When the band of the bend of OH bonded to Si (one mode per cell) at the reacting site before the step Mg-O-H* + Hf(NMe2)4 → Mg-O-Hf(NMe2)3* + HNMe2 (earlier: MgCp2 binds at O-H and loses Cp as CpH, then H2O replaces the grafted group's Cp with OH, releasing CpH) on α-cristobalite SiO2(101) slab bearing 4.9 single silanols (≡Si-OH) per square nanometer of surface (cell covering 1.6 square nanometres) is calculated with DFT-PBEsol (remark: such values missed their lab check in r2SCAN+rVV10; other bonds also changed, which the equation doesn't show), the harmonic wavenumber is 1068 cm-1.

We ran r2SCAN+rVV10 on the band of the N-H stretch of weakly hydrogen-bonded NH bonded to Hf and Si (one mode per cell) at the reacting site after the step N-Hf(NH2)(NMe2)2* + NH3 → N-Hf(NH2)2(NMe2)* + HNMe2 (earlier: Hf(NMe2)4 binds at N-H and loses NMe2 as HNMe2, then NH3 replaces the grafted group's NMe2 with NH2, releasing HNMe2) on β-Si3N4(0001) with NH2 and NH coverages of 6.0 and 6.0 nm⁻² (cell covering 1.5 square nanometres) (remark: such values missed their lab check in r2SCAN+rVV10; the product may have lower forms) and found that its harmonic wavenumber is 3541 cm-1 and its harmonic wavenumber with D in place of H is 2589 cm-1.

When the band of the antisymmetric deformation of SiH3 bonded to Si (mixed with the antisymmetric deformation of SiH3 bonded to Ge; 2 modes per cell) at the reacting site after the step Si2H6(g) → SiH3* + SiH3* (at two bonded surface atoms (bare Si and bare Ge)) on otherwise H-passivated (110) surface of Si (cell covering 1.3 square nanometres) is calculated with rev-vdW-DF2 (remark: the product may have lower forms), the harmonic wavenumber (intensity-weighted mean) is 896 cm-1.

We ran r2SCAN+rVV10 on the band of the symmetric C-H stretch of CH3 bonded to Pt (2 modes per cell) at the reacting site after the step Pt(MeCp)Me3 → Pt(MeCp)Me2* + Me* on Ru(0001) with 0.25 ML of O in hcp hollows, (2×2) (cell covering 1.0 square nanometres) (remark: such values missed their lab check in r2SCAN+rVV10; the product may have lower forms) and found that its harmonic wavenumber (intensity-weighted mean) is 2999 cm-1, its anharmonic wavenumber (Morse estimate) is 2866 cm-1 and its harmonic wavenumber with D in place of H is 2145 cm-1.

We ran r2SCAN+rVV10 on the band of the skeletal bend at N bonded to two C and Si (mixed with the torsion of CH3 bonded to C; skeletal bend at CH2 bonded to C and N; the 3rd highest in wavenumber of 3 such; one mode per cell) at the reacting site before the step O-SiH2(NEt2)* + H2O → O-SiH2(OH)* + HNEt2 (earlier: SiH2(NEt2)2 binds at O-H and loses NEt2 as HNEt2) on amorphous InGaZnO4 surface with 6.9 OH groups per nm² (cell covering 1.2 square nanometres) (remark: such values missed their lab check in r2SCAN+rVV10; one small patch, and a learned potential made the glass) and found that its harmonic wavenumber is 309 cm-1 and its harmonic wavenumber with D in place of H is 260 cm-1.